First-principles data

Crystal & Space group & Case & Method & Remark & Result \\
\hline
amorphous InGaZnO4 (cooled at 270 K/ps) & - & In atom (bonded to 5 O at 2.08 to 2.20 Å), defect-free, quenched sample 8 & HSE06 on r2SCAN geometries & such values missed their lab check, which had only other elements; a learned potential made the glass & quadrupole coupling C_Q of ¹¹⁵In 275 MHz \\
ditungsten boride (W₂B) & #140 & r2SCAN-optimized geometry & HSE06 + Boltzmann transport with a constant relaxation time & the same calculation in r2SCAN missed its lab check on Hall coefficients for a constant mean free path; the lattice has imaginary phonons at 295 K in one or more functionals & ordinary weak-field Hall coefficient at 295 K (negative if electron-like) (field along a) -3.44 ×10⁻¹⁰ m³/C; ordinary weak-field Hall coefficient at 295 K (negative if electron-like) (field along c) -2.61 ×10⁻¹⁰ m³/C; ordinary weak-field Hall coefficient at 295 K (negative if electron-like) (averaged over directions) -3.16 ×10⁻¹⁰ m³/C \\
gaseous SnHEt2 & - & name: diethylhydridotin & ωB97M-V//ωB97X-D3(BJ) & - & Sn 5p share of the orbital emptied by vertical ionization 66 %; C 2p share of the orbital emptied by vertical ionization 12 %; Sn 5s share of the orbital emptied by vertical ionization 12 %; H 1s share of the orbital emptied by vertical ionization 7 %; root-mean-square radius of the orbital emptied by vertical ionization 1.9 Å \\
SiClCH₃ adsorbed on Si-terminated MnP-type RhSi(011) (axes b < a < c) & - & - & rev-vdW-DF2 & some starts fell apart, so it may be short-lived & shortest bond from adsorbate Si to surface Rh 2.34 Å; C-H bond length within the adsorbate 1.10 Å; C-Si bond length within the adsorbate 1.88 Å; Si-Cl bond length within the adsorbate 2.12 Å \\
1-dimethylamino-2-methyl-2-propanol adsorbed on α-cristobalite SiO2(101) with 4.9 single silanols per nm² & - & coverage 0.61 per nm², intact & HSE06-D3//r2SCAN+rVV10 & the same calculation in r2SCAN+rVV10 missed its lab check & adsorption energy (negative if bound) -1.33 eV \\
TaN(001)/a-HfO₂/TaN(001) MIM structure with 4.8 added oxygen atoms per nm² & - & Hf atom (bonded to 7 O at 2.02 to 2.49 Å; 2.4 Å from the defect's centre; 3.0 Å into the amorphous HfO2 from the electrode's outer plane) at an O vacancy (2.0 Å into the amorphous HfO2 from the electrode's outer plane) in a stack & LAK ΔSCF on r2SCAN geometries & atoms' shifts narrowly missed their lab check; one small model of the interface; the stack has a lower, rebuilt form; includes a wider rearrangement of the stack; atoms move off their sites; a lower structure may be missing; a final state screened by an electron from the metal, up to 1 eV under the poorly screened one; the oxide's binding energies are probably too high & difference of the Hf 4f binding energy from that of gaseous HfF4 (the solid's counted from the Fermi level, and the gas's from the vacuum level) -8.04 eV \\
the gas-phase ion-pair formation e⁻ + Co(CO)2(NO)(NH3) → Co(CO)2(NH3)⁺ + NO⁻ + e⁻ & - & - & PBE0-D3(BJ)//ωB97X-D3(BJ) & not checked against measurements & thermochemical threshold energy at 0 K 7.63 eV \\
pristine RuAl(110) & - & Cl atom (in Cl3Nb; bonded to Nb, and to Ru of the surface) of reacted NbCl5 (split into Cl3Nb (on Al and Ru) and 2 × Cl (on Al and Ru)), at a coverage of 1.00/nm² & PBEsol ΔSCF on r2SCAN+rVV10 geometries & not checked against measurements; other products may be lower & core-level Cl 2p3/2 binding-energy shift (relative to Cl bonded to Nb in gaseous NbCl5, the mean over its unlike such atoms, after adding the adsorbate-free surface's work function) -2.19 eV \\
splitting of CHNH* into co-products CH* and NH* on the (110) face of tungsten & - & - & harmonic transition-state theory on rev-vdW-DF2 & this method missed its lab check on barriers & log10 of the forward rate constant in s⁻¹ (200 °C) 8.0; log10 of the forward rate constant in s⁻¹ (300 °C) 8.9; log10 of the forward rate constant in s⁻¹ (400 °C) 9.5; log10 of the backward rate constant in s⁻¹ (300 °C, per site at unit coverages) -3.7 \\
gaseous RhCp(CO)(OH2) & - & name: aqua(carbonyl)(cyclopentadienyl)rhodium & PBE0-D3(BJ)//ωB97X-D3(BJ) & not checked against measurements; lacks the spin-orbit correction & anion vertical detachment energy (the anion is in loosely held pieces) 2.18 eV \\
cleavage of the Si–C bond in Si(OH)₃-CH₃, a molecular model of low-k organosilicate glass, by the HF₂⁻ ion in water & - & with 3 extra explicit water molecules and 1 M etchant, via an associative route & PBE0-D3(BJ)/SMD//B3LYP-D4 & this method missed its lab check & Gibbs energy of the reactant complex relative to the separated reactants (25 °C) 8.5 kJ/mol; Gibbs energy of the first transition state relative to the separated reactants (Si-F forms, 25 °C) 73.4 kJ/mol; Gibbs energy of the intermediate relative to the separated reactants (adduct, 25 °C) 46.6 kJ/mol; Gibbs energy of the second transition state relative to the separated reactants (Si-C breaks and H transfer, 25 °C) 156.5 kJ/mol; Gibbs energy of the product complex relative to the separated reactants (25 °C) -88.5 kJ/mol \\
a free-standing (001) film of 2 cation layers cut from polar orthorhombic (Pca21) Hf0.5Zr0.5O2 & - & polar axis c, Hf and Zr in alternate planes, in-plane lattice relaxed, with areas as cut, bare, faces named by its polarization as cut & r2SCAN+rVV10 & not checked against measurements; the film left that phase as it relaxed, and what it became depends on the search & effective coordination number in cation layer 1 (counted from the polarization's positive face) 4.9; effective coordination number in cation layer 2 (counted from the polarization's positive face) 4.9 \\